Computed values

PET-OMAD-S+D3(BJ) (machine-learned potential) run on ordered ZnSe0.8Te0.2 [No. 119], -2% biaxial strain in the (100) plane finished: lowest optical phonon at the zone centre (negative if imaginary) = 40.50 cm⁻¹